r²SCAN run on Ni2SrAs2 in I4/mmm, no. 139 finished: volume = 18.2 Å³ per atom
r²SCAN run on Nb4B7 in P-6m2, no. 187 finished: energy of formation = -0.76 eV per atom
r²SCAN run on VTiC in R3m, no. 160 finished: net moment = 0.00 μB per atom
r2SCAN+rVV10 run on Cu8KSe8 in Cmmm, no. 65 finished: calculated band gap = 0.00 eV
r2SCAN+rVV10 run on Zn5Bi2S8 in P-4m2, no. 115 finished: energy of formation = -0.72 eV per atom
HSE run on HfRb2S3 in Cmcm, no. 63 finished: calculated band gap = 2.84 eV
r2SCAN+rVV10 run on rock-salt YN in Fm-3m finished: energy of formation = -2.04 eV per atom [experiment: formation enthalpy = -299.2 kJ/mol, or -1.551 eV/atom (cubic, 298 K)]
r2SCAN+rVV10 run on NaSbP2Se6 in P2_1, no. 4 finished: volume = 25.6 Å³ per atom
r²SCAN run on β-Mo2HfO8 finished: volume = 12.9 Å³ per atom
r2SCAN, with polar phonons by Feynman's polaron run on HgNa2GeO4 in I-4, no. 82 finished: mass of the electrons' large polaron = 0.573 mₑ
r²SCAN run on IrRh in C2/m, no. 12 finished: volume = 13.9 Å³ per atom
HSE run on ZnAgPO4 in I-4, no. 82 finished: calculated band gap = 3.52 eV
GGA-PBEsol run on PtNb5Hf2 in P4/mmm, no. 123 finished: logarithmic mean energy of the phonons that couple = 14.6 meV, London penetration depth without defects = 48 nm, coherence length without defects = 54 nm, spread of the superconducting gap over the Fermi surface = 51 %, product of λ and the phonons' mean square energy = 243 meV²
r2SCAN+rVV10 run on ZnCaSb2 in P4/nmm, no. 129 finished: energy of formation = -0.61 eV per atom
r²SCAN run on BiLiSb2 in P-3m1, no. 164 finished: density = 7.11 g/cm³, energy above competing phases = 137 meV/atom, cohesive energy = 2.36 eV/atom, states at Fermi level = 0.43 per eV per atom
GGA-PBEsol run on Tc2Th in P6_3/mmc, no. 194 finished: energy of formation = -0.10 eV per atom
GGA-PBE run on Ti2BiCsO6 in P4/mmm, no. 123 finished: density = 5.38 g/cm³, energy above competing phases = 25 meV/atom, cohesive energy = 5.66 eV/atom
HSE run on SnCrTlS4 in P2/m, no. 10 finished: calculated band gap = 1.22 eV
r2SCAN+rVV10 run on Ir2Lu2Ge in Immm, no. 71 finished: net moment = 0.00 μB per atom
r2SCAN+rVV10 run on Sn2BiNaTe4 in C2/m, no. 12 finished: static permittivity = 177.5
HSE run on GaCsTe2 in I4/mcm, no. 140 finished: calculated band gap = 1.70 eV
r²SCAN run on MoNbCsN4 in F-43m, no. 216 finished: energy of formation = -0.72 eV per atom
linear response in PBEsol run on Hf2BTe in P6_3/mmc, no. 194 finished: electron-phonon coupling λ = 0.45
r²SCAN run on AgScH in P4/nmm, no. 129 finished: density = 6.20 g/cm³, energy above competing phases = 25 meV/atom, cohesive energy = 3.57 eV/atom, states at Fermi level = 0.35 per eV per atom